We ran DFT (r2SCAN) on the Sb_Si defect (site 4 of 5) in TiSiC₂ (No. 8) (x_Sb = 20%) (remark: doubtful: the moment doesn't fit the electron count, so bands are partly filled on this k-mesh) and found that its cell spin magnetic moment is 0.833 μB and its largest local magnetic moment (spin contribution) is 0.189 μB.